Relaxed structures from a DFT study of these cases:
- a 2-atom Cu cluster on bare IrO2(110)
- a single Cu adatom on bare IrO2(110)
- a 3-atom Cu cluster on bare IrO2(110)
- a 4-atom Cu cluster on bare IrO2(110)
- a 5-atom Cu cluster on bare IrO2(110)
- a 6-atom Cu cluster on bare IrO2(110)

They can include metastable forms and reference structures, such as a clean host or a free molecule. Learned potentials proposed many of the starting structures, and made any amorphous part.

A slab (CuIr36O72), relaxed in r2SCAN+rVV10 with the first 36 atoms held:
109
Lattice="11.395 0 0 -4.3741 10.5221 0 0 0 27.2" pbc="T T F"
O 0 0 2
O 8.767 1.754 2
O 6.139 3.507 2
O 3.51 5.261 2
O 0.882 7.015 2
O -1.746 8.768 2
O 2.398 0.748 3.21
Ir 4.383 0.877 3.21
Ir 10.081 0.877 3.21
O 6.369 1.006 3.21
O -0.23 2.501 3.21
Ir 1.755 2.63 3.21
Ir 7.453 2.63 3.21
O 3.741 2.76 3.21
O 8.536 4.255 3.21
Ir -0.873 4.384 3.21
Ir 4.824 4.384 3.21
O 1.112 4.514 3.21
O 5.908 6.008 3.21
Ir 2.196 6.138 3.21
Ir 7.894 6.138 3.21
O -1.516 6.267 3.21
O 3.28 7.762 3.21
Ir -0.432 7.892 3.21
Ir 5.266 7.892 3.21
O 7.251 8.021 3.21
O 0.652 9.516 3.21
Ir -3.06 9.645 3.21
Ir 2.638 9.645 3.21
O 4.623 9.775 3.21
O 0 0 4.419
O 8.767 1.754 4.419
O 6.139 3.507 4.419
O 3.51 5.261 4.419
O 0.882 7.015 4.419
O -1.746 8.768 4.419
O 4.523 1.095 5.123
O 1.902 2.85 5.125
O -0.725 4.597 5.123
O 8.025 6.327 5.123
O 5.419 8.121 5.116
O 2.762 9.839 5.123
Ir 5.74 0.066 6.338
O 2.028 0.197 6.275
Ir 3.112 1.821 6.343
O -0.597 1.948 6.275
Ir 0.487 3.572 6.343
O 8.169 3.7 6.27
Ir -2.142 5.325 6.338
O 5.536 5.457 6.268
Ir 6.614 7.083 6.333
O 2.914 7.207 6.267
Ir 4.001 8.826 6.333
O 0.281 8.964 6.27
Ir 0.045 0.068 6.373
O 6.827 1.69 6.448
Ir 8.815 1.821 6.365
Ir 6.185 3.575 6.368
Ir 3.555 5.328 6.369
O -1.06 6.953 6.448
Ir 0.927 7.083 6.368
O 7.706 8.704 6.441
Ir -1.702 8.838 6.365
O 5.079 10.457 6.441
O 4.198 3.445 6.451
O 1.569 5.199 6.451
O 7.824 6.036 7.549
O 5.237 7.848 7.538
O 2.57 9.541 7.549
O 4.325 0.788 7.557
O 1.694 2.539 7.566
O -0.932 4.296 7.557
O 0.103 0.155 8.336
O 8.875 1.927 8.315
O 6.242 3.669 8.319
O 3.621 5.426 8.325
O 0.992 7.173 8.319
O -1.627 8.935 8.315
Ir 8.004 6.294 9.449
Ir 2.739 9.807 9.449
Ir 4.488 1.043 9.455
Ir 10.163 1.047 9.543
O 6.47 1.163 9.494
Ir 1.866 2.796 9.469
Ir 7.553 2.794 9.548
O 3.849 2.924 9.504
Ir -0.759 4.545 9.455
O 1.222 4.676 9.504
O -1.41 6.421 9.494
Ir -0.319 8.047 9.548
Ir 5.379 8.062 9.549
O 7.376 8.169 9.485
Ir -2.934 9.786 9.543
O 4.711 9.947 9.485
O 2.504 0.91 9.632
O -0.121 2.661 9.632
O 8.645 4.413 9.608
Ir 4.936 4.554 9.556
O 6.019 6.177 9.634
Ir 2.311 6.306 9.556
O 3.393 7.93 9.635
O 0.756 9.677 9.608
O 8.84 1.878 10.715
O 6.225 3.636 10.716
O 3.602 5.399 10.724
O 0.968 7.144 10.716
O -1.659 8.883 10.715
O 0.037 0.056 10.793
Cu 6.128 9.184 11.602

A slab (CuIr36O72), relaxed in RPBE with the first 36 atoms held:
109
Lattice="11.395 0 0 -4.3741 10.5221 0 0 0 27.2" pbc="T T F"
O 0 0 2
O 8.767 1.754 2
O 6.139 3.507 2
O 3.51 5.261 2
O 0.882 7.015 2
O -1.746 8.768 2
O 2.398 0.748 3.21
Ir 4.383 0.877 3.21
Ir 10.081 0.877 3.21
O 6.369 1.006 3.21
O -0.23 2.501 3.21
Ir 1.755 2.63 3.21
Ir 7.453 2.63 3.21
O 3.741 2.76 3.21
O 8.536 4.255 3.21
Ir -0.873 4.384 3.21
Ir 4.824 4.384 3.21
O 1.112 4.514 3.21
O 5.908 6.008 3.21
Ir 2.196 6.138 3.21
Ir 7.894 6.138 3.21
O -1.516 6.267 3.21
O 3.28 7.762 3.21
Ir -0.432 7.892 3.21
Ir 5.266 7.892 3.21
O 7.251 8.021 3.21
O 0.652 9.516 3.21
Ir -3.06 9.645 3.21
Ir 2.638 9.645 3.21
O 4.623 9.775 3.21
O 0 0 4.419
O 8.767 1.754 4.419
O 6.139 3.507 4.419
O 3.51 5.261 4.419
O 0.882 7.015 4.419
O -1.746 8.768 4.419
O 4.52 1.092 5.18
O 1.9 2.847 5.183
O -0.727 4.593 5.18
O 8.029 6.33 5.177
O 5.419 8.121 5.172
O 2.764 9.844 5.178
O 2.023 0.192 6.345
O -0.6 1.942 6.345
O 8.167 3.694 6.338
O 5.534 5.451 6.332
O 2.909 7.202 6.332
O 0.276 8.959 6.338
Ir 0.039 0.059 6.442
Ir 5.735 0.059 6.425
Ir 3.106 1.814 6.432
Ir 8.81 1.811 6.434
Ir 0.482 3.564 6.432
Ir 6.18 3.567 6.438
Ir -2.147 5.318 6.425
Ir 3.55 5.32 6.439
Ir 0.921 7.076 6.438
Ir 6.606 7.074 6.421
Ir -1.71 8.83 6.434
Ir 3.996 8.816 6.421
O 6.821 1.681 6.526
O 4.193 3.435 6.532
O 1.563 5.19 6.532
O -1.066 6.944 6.526
O 7.697 8.695 6.518
O 5.074 10.445 6.518
O 4.326 0.79 7.686
O 1.694 2.539 7.696
O -0.931 4.298 7.686
O 7.825 6.038 7.674
O 5.226 7.833 7.664
O 2.572 9.543 7.674
O 8.863 1.901 8.443
O 6.226 3.643 8.445
O 0.974 7.148 8.445
O -1.647 8.914 8.443
O 0.087 0.13 8.463
O 3.602 5.398 8.451
Ir 4.468 1.015 9.635
Ir -0.778 4.516 9.635
Ir 7.986 6.266 9.627
Ir 2.72 9.779 9.627
Ir 10.147 1.018 9.722
O 6.45 1.134 9.7
Ir 1.847 2.768 9.652
Ir 7.536 2.767 9.725
O 3.83 2.895 9.715
Ir 4.918 4.528 9.733
O 1.203 4.647 9.715
Ir 2.293 6.28 9.733
O -1.429 6.392 9.699
Ir -0.338 8.02 9.725
O 7.359 8.14 9.694
Ir -2.955 9.76 9.722
O 4.692 9.92 9.694
O 2.487 0.886 9.845
O -0.137 2.636 9.845
O 8.629 4.389 9.813
O 6.005 6.154 9.843
O 3.377 7.907 9.843
Ir 5.365 8.04 9.754
O 0.74 9.653 9.813
O 8.824 1.856 10.926
O 6.206 3.607 10.925
O 3.585 5.372 10.933
O 0.948 7.116 10.925
O -1.674 8.86 10.926
O 0.021 0.031 11.01
Cu 6.095 9.135 11.902

A slab (CuIr36O72), relaxed in PBEsol with the first 36 atoms held:
109
Lattice="11.395 0 0 -4.3741 10.5221 0 0 0 27.2" pbc="T T F"
O 0 0 2
O 8.767 1.754 2
O 6.139 3.507 2
O 3.51 5.261 2
O 0.882 7.015 2
O -1.746 8.768 2
O 2.398 0.748 3.21
Ir 4.383 0.877 3.21
Ir 10.081 0.877 3.21
O 6.369 1.006 3.21
O -0.23 2.501 3.21
Ir 1.755 2.63 3.21
Ir 7.453 2.63 3.21
O 3.741 2.76 3.21
O 8.536 4.255 3.21
Ir -0.873 4.384 3.21
Ir 4.824 4.384 3.21
O 1.112 4.514 3.21
O 5.908 6.008 3.21
Ir 2.196 6.138 3.21
Ir 7.894 6.138 3.21
O -1.516 6.267 3.21
O 3.28 7.762 3.21
Ir -0.432 7.892 3.21
Ir 5.266 7.892 3.21
O 7.251 8.021 3.21
O 0.652 9.516 3.21
Ir -3.06 9.645 3.21
Ir 2.638 9.645 3.21
O 4.623 9.775 3.21
O 0 0 4.419
O 8.767 1.754 4.419
O 6.139 3.507 4.419
O 3.51 5.261 4.419
O 0.882 7.015 4.419
O -1.746 8.768 4.419
O 4.528 1.103 5.134
O 1.908 2.859 5.136
O -0.72 4.604 5.134
O 8.031 6.337 5.134
O 5.425 8.13 5.128
O 2.768 9.849 5.134
Ir 5.739 0.066 6.34
O 2.026 0.196 6.277
Ir 3.111 1.821 6.345
O -0.597 1.946 6.277
Ir 0.487 3.572 6.345
O 8.169 3.698 6.271
Ir -2.142 5.324 6.34
O 5.536 5.454 6.265
Ir 6.613 7.08 6.335
O 2.911 7.205 6.265
Ir 3.999 8.824 6.335
O 0.278 8.963 6.271
Ir 0.044 0.066 6.375
Ir 8.815 1.819 6.368
Ir 6.185 3.574 6.37
Ir 3.555 5.328 6.371
Ir 0.926 7.083 6.37
O 7.705 8.704 6.445
Ir -1.704 8.838 6.368
O 5.08 10.456 6.445
O 6.828 1.69 6.453
O 4.199 3.446 6.457
O 1.57 5.2 6.457
O -1.06 6.954 6.453
O 7.827 6.038 7.544
O 5.227 7.833 7.537
O 2.571 9.546 7.544
O 4.327 0.792 7.554
O 1.697 2.543 7.563
O -0.929 4.3 7.554
O 0.097 0.145 8.342
O 8.87 1.917 8.323
O 6.234 3.655 8.325
O 3.61 5.41 8.329
O 0.982 7.16 8.325
O -1.635 8.926 8.323
Ir 4.484 1.038 9.464
Ir 10.161 1.04 9.549
O 6.461 1.151 9.534
Ir 1.862 2.791 9.478
O 3.841 2.912 9.545
Ir -0.763 4.538 9.464
O 1.214 4.665 9.545
Ir 8.002 6.287 9.457
O -1.417 6.408 9.534
O 7.373 8.156 9.52
Ir -2.94 9.782 9.549
Ir 2.734 9.802 9.457
O 4.701 9.939 9.52
O 2.503 0.91 9.648
O -0.121 2.66 9.648
Ir 7.549 2.787 9.553
O 8.645 4.412 9.624
Ir 4.932 4.549 9.558
O 6.021 6.178 9.643
Ir 2.307 6.3 9.558
O 3.394 7.931 9.643
Ir -0.324 8.041 9.552
Ir 5.377 8.059 9.553
O 0.756 9.677 9.624
O 8.839 1.879 10.715
O 6.224 3.636 10.714
O 3.602 5.399 10.721
O 0.968 7.143 10.714
O -1.658 8.883 10.715
O 0.03 0.046 10.79
Cu 6.118 9.17 11.601

A slab (Cu2Ir36O72), relaxed in r2SCAN+rVV10 with the first 36 atoms held:
110
Lattice="11.395 0 0 -4.3741 10.5221 0 0 0 27.2" pbc="T T F"
O 0 0 2
O 8.767 1.754 2
O 6.139 3.507 2
O 3.51 5.261 2
O 0.882 7.015 2
O -1.746 8.768 2
O 2.398 0.748 3.21
Ir 4.383 0.877 3.21
Ir 10.081 0.877 3.21
O 6.369 1.006 3.21
O -0.23 2.501 3.21
Ir 1.755 2.63 3.21
Ir 7.453 2.63 3.21
O 3.741 2.76 3.21
O 8.536 4.255 3.21
Ir -0.873 4.384 3.21
Ir 4.824 4.384 3.21
O 1.112 4.514 3.21
O 5.908 6.008 3.21
Ir 2.196 6.138 3.21
Ir 7.894 6.138 3.21
O -1.516 6.267 3.21
O 3.28 7.762 3.21
Ir -0.432 7.892 3.21
Ir 5.266 7.892 3.21
O 7.251 8.021 3.21
O 0.652 9.516 3.21
Ir -3.06 9.645 3.21
Ir 2.638 9.645 3.21
O 4.623 9.775 3.21
O 0 0 4.419
O 8.767 1.754 4.419
O 6.139 3.507 4.419
O 3.51 5.261 4.419
O 0.882 7.015 4.419
O -1.746 8.768 4.419
O 4.252 0.68 5.125
O 1.625 2.435 5.125
O -1 4.194 5.125
O 7.765 5.946 5.125
O 5.138 7.7 5.125
O 2.51 9.454 5.124
O 6.743 1.564 6.281
Ir 3.03 1.694 6.342
O 4.114 3.319 6.275
Ir 0.401 3.448 6.34
O 1.483 5.073 6.28
Ir 9.167 5.199 6.34
O -1.145 6.825 6.277
Ir 6.538 6.952 6.341
O 7.623 8.579 6.285
Ir 3.91 8.707 6.34
O 4.995 10.331 6.276
Ir 1.284 10.463 6.341
O 1.944 0.067 6.446
Ir 8.728 1.688 6.368
O -0.683 1.822 6.442
Ir 6.098 3.443 6.368
O 8.084 3.573 6.445
Ir 3.467 5.199 6.368
O 5.453 5.327 6.441
Ir 0.836 6.954 6.368
O 2.824 7.083 6.445
Ir -1.787 8.705 6.365
O 0.198 8.837 6.444
Ir 6.978 10.46 6.364
O 4.439 0.956 7.557
O 1.808 2.713 7.557
O -0.821 4.464 7.558
O 7.941 6.206 7.558
O 5.311 7.962 7.558
O 2.692 9.725 7.558
O 8.673 1.606 8.325
O 6.045 3.364 8.32
O 3.414 5.12 8.32
O 0.781 6.872 8.324
O -1.832 8.616 8.316
O 6.913 10.384 8.315
O 2.3 0.6 9.531
Ir 4.28 0.72 9.462
O -0.333 2.353 9.543
Ir 1.651 2.474 9.462
O 8.438 4.102 9.524
Ir -0.976 4.227 9.462
Ir 4.721 4.229 9.546
O 5.807 5.856 9.518
Ir 7.79 5.979 9.462
O 3.177 7.612 9.525
Ir 5.159 7.734 9.461
O 0.555 9.364 9.547
Ir -3.169 9.487 9.5
Ir 2.533 9.49 9.463
Ir 9.956 0.738 9.563
O 6.266 0.851 9.604
Ir 7.347 2.476 9.555
O 3.638 2.605 9.595
O 1.009 4.358 9.604
Ir 2.095 5.981 9.554
O -1.616 6.108 9.624
Ir -0.509 7.722 9.565
O 7.14 7.856 9.619
O 4.516 9.62 9.623
O 8.672 1.628 10.732
O 6.05 3.377 10.713
O 3.424 5.129 10.713
O 0.804 6.878 10.734
O -1.878 8.636 10.762
O 6.957 10.365 10.765
Cu -3.027 9.631 11.966
Cu -2.621 9.774 14.17

A slab (Cu2Ir36O72), relaxed in r2SCAN+rVV10 with the first 36 atoms held:
110
Lattice="11.395 0 0 -4.3741 10.5221 0 0 0 27.2" pbc="T T F"
O 0 0 2
O 8.767 1.754 2
O 6.139 3.507 2
O 3.51 5.261 2
O 0.882 7.015 2
O -1.746 8.768 2
O 2.398 0.748 3.21
Ir 4.383 0.877 3.21
Ir 10.081 0.877 3.21
O 6.369 1.006 3.21
O -0.23 2.501 3.21
Ir 1.755 2.63 3.21
Ir 7.453 2.63 3.21
O 3.741 2.76 3.21
O 8.536 4.255 3.21
Ir -0.873 4.384 3.21
Ir 4.824 4.384 3.21
O 1.112 4.514 3.21
O 5.908 6.008 3.21
Ir 2.196 6.138 3.21
Ir 7.894 6.138 3.21
O -1.516 6.267 3.21
O 3.28 7.762 3.21
Ir -0.432 7.892 3.21
Ir 5.266 7.892 3.21
O 7.251 8.021 3.21
O 0.652 9.516 3.21
Ir -3.06 9.645 3.21
Ir 2.638 9.645 3.21
O 4.623 9.775 3.21
O 0 0 4.419
O 8.767 1.754 4.419
O 6.139 3.507 4.419
O 3.51 5.261 4.419
O 0.882 7.015 4.419
O -1.746 8.768 4.419
O 4.237 0.658 5.112
O 1.626 2.457 5.12
O -1.025 4.179 5.124
O 7.753 5.926 5.128
O 5.135 7.673 5.124
O 2.526 9.459 5.12
O 6.735 1.565 6.276
Ir 3.034 1.69 6.324
O 4.117 3.313 6.276
Ir 0.393 3.452 6.335
O 1.482 5.074 6.276
O -1.146 6.825 6.282
O 7.625 8.576 6.282
Ir 3.919 8.702 6.335
O 4.998 10.331 6.276
Ir 1.278 10.464 6.324
O 1.942 0.069 6.427
Ir 8.724 1.692 6.367
O -0.685 1.822 6.441
Ir 6.098 3.446 6.378
Ir 3.47 5.197 6.367
Ir 9.163 5.202 6.35
Ir 0.839 6.952 6.364
Ir 6.543 6.951 6.35
O 2.828 7.082 6.441
Ir -1.788 8.706 6.373
O 0.2 8.835 6.426
Ir 6.979 10.458 6.364
O 8.082 3.577 6.456
O 5.457 5.328 6.456
O 4.371 0.858 7.53
O 1.82 2.738 7.533
O 2.712 9.746 7.533
O -0.816 4.476 7.566
O 7.956 6.232 7.583
O 5.329 7.979 7.566
O 8.682 1.625 8.32
O 6.045 3.367 8.344
O 3.425 5.133 8.32
O 0.779 6.857 8.318
O -1.843 8.624 8.34
O 6.915 10.367 8.318
O 2.276 0.616 9.449
Ir 1.632 2.486 9.424
O 0.577 9.353 9.45
Ir 2.551 9.476 9.424
Ir 4.282 0.725 9.524
O 6.288 0.835 9.525
O -0.342 2.358 9.518
O 3.613 2.619 9.524
Ir -0.992 4.238 9.472
Ir 7.792 5.985 9.495
O 3.191 7.604 9.518
Ir 5.176 7.725 9.472
Ir 9.977 0.721 9.55
Ir 7.36 2.456 9.555
O 8.422 4.104 9.573
Ir 4.699 4.231 9.556
O 1 4.364 9.594
O 5.813 5.846 9.574
Ir 2.093 5.982 9.55
O -1.617 6.128 9.638
Ir -0.509 7.741 9.552
O 7.162 7.875 9.639
Ir -3.169 9.516 9.552
O 4.529 9.613 9.594
O 8.671 1.598 10.722
O 3.403 5.113 10.722
O 0.814 6.901 10.719
O 6.942 10.416 10.719
O 5.947 3.221 10.81
O -1.751 8.76 10.803
Cu 4.963 1.745 11.609
Cu -0.775 10.225 11.604

A slab (Cu2Ir36O72), relaxed in r2SCAN+rVV10 with the first 36 atoms held:
110
Lattice="11.395 0 0 -4.3741 10.5221 0 0 0 27.2" pbc="T T F"
O 0 0 2
O 8.767 1.754 2
O 6.139 3.507 2
O 3.51 5.261 2
O 0.882 7.015 2
O -1.746 8.768 2
O 2.398 0.748 3.21
Ir 4.383 0.877 3.21
Ir 10.081 0.877 3.21
O 6.369 1.006 3.21
O -0.23 2.501 3.21
Ir 1.755 2.63 3.21
Ir 7.453 2.63 3.21
O 3.741 2.76 3.21
O 8.536 4.255 3.21
Ir -0.873 4.384 3.21
Ir 4.824 4.384 3.21
O 1.112 4.514 3.21
O 5.908 6.008 3.21
Ir 2.196 6.138 3.21
Ir 7.894 6.138 3.21
O -1.516 6.267 3.21
O 3.28 7.762 3.21
Ir -0.432 7.892 3.21
Ir 5.266 7.892 3.21
O 7.251 8.021 3.21
O 0.652 9.516 3.21
Ir -3.06 9.645 3.21
Ir 2.638 9.645 3.21
O 4.623 9.775 3.21
O 0 0 4.419
O 8.767 1.754 4.419
O 6.139 3.507 4.419
O 3.51 5.261 4.419
O 0.882 7.015 4.419
O -1.746 8.768 4.419
O 4.272 0.691 5.121
O 1.608 2.41 5.113
O -1.002 4.21 5.121
O 7.742 5.934 5.125
O 5.125 7.68 5.129
O 2.508 9.427 5.125
O 6.745 1.563 6.278
Ir 3.024 1.697 6.325
O 4.107 3.32 6.277
Ir 0.406 3.444 6.325
O 1.489 5.067 6.277
Ir 9.16 5.206 6.335
O -1.145 6.828 6.278
O 7.621 8.58 6.285
O 4.997 10.331 6.285
Ir 1.291 10.457 6.335
O 1.947 0.067 6.426
Ir 8.726 1.69 6.364
O -0.686 1.823 6.426
Ir 6.096 3.447 6.367
O 8.082 3.577 6.44
Ir 3.47 5.2 6.378
Ir 0.843 6.952 6.367
Ir 6.535 6.957 6.351
Ir -1.789 8.706 6.364
Ir 3.915 8.705 6.351
O 0.2 8.836 6.44
Ir 6.98 10.46 6.374
O 5.454 5.331 6.455
O 2.829 7.082 6.455
O 4.458 0.978 7.531
O 1.739 2.607 7.53
O -0.808 4.492 7.531
O 7.95 6.229 7.565
O 5.327 7.983 7.582
O 2.7 9.732 7.565
O 8.664 1.602 8.318
O 6.056 3.383 8.32
O 3.42 5.125 8.344
O 0.799 6.891 8.32
O -1.846 8.614 8.318
O 6.926 10.38 8.341
Ir 4.299 0.711 9.424
Ir -0.994 4.242 9.424
O 2.325 0.588 9.456
O -0.349 2.373 9.456
Ir 1.657 2.483 9.526
O 3.662 2.592 9.522
O 8.427 4.115 9.521
O 0.988 4.376 9.522
Ir 7.777 5.995 9.472
Ir 5.166 7.741 9.495
O 0.565 9.361 9.522
Ir 2.55 9.483 9.472
O 6.277 0.848 9.592
Ir 9.973 0.75 9.554
Ir 7.35 2.478 9.551
Ir 4.733 4.213 9.556
O 5.797 5.861 9.576
Ir 2.073 5.987 9.556
O -1.626 6.121 9.592
O 3.187 7.603 9.576
Ir -0.533 7.738 9.551
O 7.152 7.884 9.637
Ir -3.135 9.497 9.554
O 4.535 9.631 9.637
O 8.689 1.648 10.72
O 6.043 3.353 10.722
O 0.776 6.867 10.722
O -1.814 8.654 10.72
O 3.32 4.976 10.809
O 7.016 10.513 10.805
Cu 0.972 1.454 11.604
Cu 2.336 3.498 11.613

A slab (Cu2Ir36O72), relaxed in RPBE with the first 36 atoms held:
110
Lattice="11.395 0 0 -4.3741 10.5221 0 0 0 27.2" pbc="T T F"
O 0 0 2
O 8.767 1.754 2
O 6.139 3.507 2
O 3.51 5.261 2
O 0.882 7.015 2
O -1.746 8.768 2
O 2.398 0.748 3.21
Ir 4.383 0.877 3.21
Ir 10.081 0.877 3.21
O 6.369 1.006 3.21
O -0.23 2.501 3.21
Ir 1.755 2.63 3.21
Ir 7.453 2.63 3.21
O 3.741 2.76 3.21
O 8.536 4.255 3.21
Ir -0.873 4.384 3.21
Ir 4.824 4.384 3.21
O 1.112 4.514 3.21
O 5.908 6.008 3.21
Ir 2.196 6.138 3.21
Ir 7.894 6.138 3.21
O -1.516 6.267 3.21
O 3.28 7.762 3.21
Ir -0.432 7.892 3.21
Ir 5.266 7.892 3.21
O 7.251 8.021 3.21
O 0.652 9.516 3.21
Ir -3.06 9.645 3.21
Ir 2.638 9.645 3.21
O 4.623 9.775 3.21
O 0 0 4.419
O 8.767 1.754 4.419
O 6.139 3.507 4.419
O 3.51 5.261 4.419
O 0.882 7.015 4.419
O -1.746 8.768 4.419
O 4.262 0.681 5.174
O 1.61 2.413 5.172
O -1.007 4.197 5.174
O 7.748 5.941 5.18
O 5.131 7.69 5.186
O 2.511 9.435 5.18
O 6.748 1.57 6.348
O 4.112 3.327 6.346
O 1.493 5.074 6.346
O -1.141 6.834 6.348
Ir 3.03 1.708 6.415
Ir 8.733 1.7 6.433
Ir 0.414 3.453 6.415
Ir 6.102 3.457 6.437
Ir 3.476 5.21 6.448
Ir 9.166 5.214 6.421
Ir 0.849 6.961 6.437
Ir 6.541 6.966 6.439
O 7.625 8.586 6.356
Ir -1.783 8.716 6.433
Ir 3.921 8.714 6.439
O 5.002 10.337 6.356
Ir 1.296 10.466 6.421
Ir 6.986 10.47 6.445
O 1.953 0.079 6.506
O -0.677 1.833 6.506
O 8.089 3.587 6.518
O 5.461 5.342 6.533
O 2.836 7.093 6.533
O 0.207 8.847 6.518
O 4.457 0.977 7.656
O 1.749 2.622 7.669
O -0.809 4.49 7.656
O 7.946 6.224 7.693
O 5.324 7.979 7.713
O 2.697 9.727 7.693
O 8.685 1.63 8.445
O 6.073 3.412 8.447
O 0.819 6.917 8.447
O -1.829 8.645 8.445
O 3.439 5.154 8.469
O 6.943 10.405 8.468
Ir 4.321 0.741 9.598
Ir -0.975 4.274 9.598
O 2.347 0.618 9.666
Ir 9.992 0.778 9.731
O -0.33 2.404 9.666
Ir 1.677 2.513 9.737
Ir 7.371 2.509 9.729
O 3.684 2.619 9.728
O 8.449 4.147 9.729
Ir 4.754 4.245 9.732
O 1.004 4.407 9.728
Ir 2.095 6.02 9.732
Ir 7.797 6.026 9.656
Ir -0.513 7.769 9.729
Ir 5.186 7.772 9.684
O 0.586 9.393 9.729
Ir -3.117 9.525 9.731
Ir 2.571 9.512 9.656
O 6.295 0.875 9.797
O 5.818 5.892 9.788
O -1.609 6.149 9.797
O 3.208 7.634 9.788
O 7.17 7.912 9.849
O 4.553 9.658 9.849
O 8.706 1.675 10.931
O 6.069 3.389 10.932
O 0.8 6.905 10.932
O -1.796 8.681 10.931
O 0.004 0.006 11.017
O 3.353 5.025 11.02
Cu 0.988 1.482 11.904
Cu 2.362 3.54 11.912

A slab (Cu2Ir36O72), relaxed in PBEsol with the first 36 atoms held:
110
Lattice="11.395 0 0 -4.3741 10.5221 0 0 0 27.2" pbc="T T F"
O 0 0 2
O 8.767 1.754 2
O 6.139 3.507 2
O 3.51 5.261 2
O 0.882 7.015 2
O -1.746 8.768 2
O 2.398 0.748 3.21
Ir 4.383 0.877 3.21
Ir 10.081 0.877 3.21
O 6.369 1.006 3.21
O -0.23 2.501 3.21
Ir 1.755 2.63 3.21
Ir 7.453 2.63 3.21
O 3.741 2.76 3.21
O 8.536 4.255 3.21
Ir -0.873 4.384 3.21
Ir 4.824 4.384 3.21
O 1.112 4.514 3.21
O 5.908 6.008 3.21
Ir 2.196 6.138 3.21
Ir 7.894 6.138 3.21
O -1.516 6.267 3.21
O 3.28 7.762 3.21
Ir -0.432 7.892 3.21
Ir 5.266 7.892 3.21
O 7.251 8.021 3.21
O 0.652 9.516 3.21
Ir -3.06 9.645 3.21
Ir 2.638 9.645 3.21
O 4.623 9.775 3.21
O 0 0 4.419
O 8.767 1.754 4.419
O 6.139 3.507 4.419
O 3.51 5.261 4.419
O 0.882 7.015 4.419
O -1.746 8.768 4.419
O 4.252 0.664 5.131
O 1.6 2.397 5.127
O -1.019 4.181 5.131
O 7.734 5.92 5.136
O 5.117 7.669 5.141
O 2.498 9.414 5.136
O 6.742 1.561 6.276
Ir 3.024 1.692 6.327
O 4.106 3.317 6.274
Ir 0.402 3.442 6.327
O 1.487 5.065 6.274
Ir 9.157 5.202 6.337
O -1.147 6.825 6.277
O 7.619 8.578 6.282
O 4.996 10.328 6.282
Ir 1.289 10.452 6.337
O 1.943 0.061 6.434
Ir 8.724 1.687 6.366
O -0.689 1.818 6.434
Ir 6.093 3.444 6.37
O 8.079 3.571 6.449
Ir 3.467 5.197 6.38
Ir 0.841 6.949 6.37
Ir 6.533 6.953 6.353
Ir -1.791 8.703 6.366
Ir 3.913 8.701 6.353
O 0.197 8.831 6.449
Ir 6.978 10.457 6.376
O 5.45 5.326 6.463
O 2.826 7.077 6.463
O 4.458 0.975 7.526
O 1.74 2.608 7.534
O -0.811 4.491 7.526
O 7.945 6.223 7.562
O 5.323 7.978 7.577
O 2.697 9.726 7.562
O 8.663 1.601 8.323
O 6.056 3.386 8.327
O 3.42 5.126 8.348
O 0.802 6.893 8.327
O -1.847 8.614 8.323
O 6.926 10.38 8.345
Ir 4.301 0.703 9.429
Ir -1.001 4.241 9.429
O 2.331 0.584 9.476
O -0.355 2.377 9.476
Ir 1.654 2.478 9.526
O 3.66 2.58 9.531
O 0.978 4.37 9.531
Ir 7.772 5.992 9.483
Ir 5.162 7.737 9.503
Ir 2.549 9.477 9.483
Ir 9.971 0.745 9.556
O 6.272 0.837 9.61
Ir 7.347 2.474 9.554
O 8.426 4.119 9.558
Ir 4.73 4.21 9.559
O 5.797 5.862 9.611
Ir 2.071 5.983 9.559
O -1.635 6.112 9.61
O 3.188 7.603 9.611
Ir -0.536 7.734 9.554
O 0.569 9.361 9.558
Ir -3.139 9.493 9.556
O 7.146 7.877 9.654
O 4.531 9.622 9.654
O 8.681 1.639 10.718
O 6.04 3.345 10.72
O 0.77 6.861 10.72
O -1.819 8.646 10.718
O 3.309 4.96 10.803
O 7.017 10.516 10.8
Cu 0.97 1.453 11.609
Cu 2.33 3.491 11.617
